{"formula": "CrMoN2", "sg": "P-3m1", "xc": "DFT-r2SCAN", "net magnetic moment [μB/atom]": 0.0}
{"formula": "BCo8", "sg": "Fm-3m", "xc": "DFT-r2SCAN", "bulk modulus [GPa]": 219}
{"formula": "As4CdCu3", "sg": "I-42m", "case": "(0 0 1) surface", "xc": "r²SCAN+rVV10", "remark": "perhaps lowered by a distortion", "surface energy [J/m2]": 0.2}
{"formula": "WMo2O7", "sg": "P212121", "xc": "r²SCAN+rVV10", "theoretical band gap [eV]": 0.0}
{"formula": "ZnPtCrO3", "sg": "R3m", "xc": "r²SCAN+U", "density [g/cm³]": 8.74, "energy above competing phases [meV/atom]": 83, "states at Fermi level [per eV per atom]": 0.08}
{"formula": "wadsleyite (magnesium orthosilicate)", "sg": "Imma", "case": "(0 0 1) surface", "xc": "DFT-r2SCAN", "remark": "may be polar", "surface energy [J/m2]": 2.2}
{"formula": "Cs2F6KNi", "sg": "I4/mmm", "xc": "r²SCAN+U", "remark": "the magnetic order is undecided", "largest atomic moment [μB]": 0.91, "magnetisation [T]": 0.07, "lead of parallel spins over the best other order [meV per magnetic atom]": 0.0}
{"formula": "HfNiS3", "sg": "Cmcm", "xc": "r²SCAN+rVV10", "theoretical least direct gap [eV]": 0.25}
{"formula": "FeF4 (iron tetrafluoride)", "sg": "P21212", "xc": "DFT-r2SCAN", "volume [Å³/atom]": 12}
{"formula": "Y4FeAs4O", "sg": "Pc", "xc": "r²SCAN+rVV10", "formation energy [eV/atom]": -1.8}
{"formula": "BC3N", "sg": "R3m", "xc": "DFT-r2SCAN", "shear modulus [GPa]": 476, "Young's modulus [GPa]": 1036}
{"formula": "Sc2Sn3N4", "sg": "P3m1", "xc": "r²SCAN+rVV10", "volume [Å³/atom]": 18}